Simulation summary

| formula | symmetry | method | result |
|---|---|---|---|
| CoGeTa | P4_222, No. 93 | DFT (PBEsol) | calculated band gap 0.0 eV |
| MgCdCu3Al | P63mc | DFT (PBEsol) | bulk modulus K 108 GPa |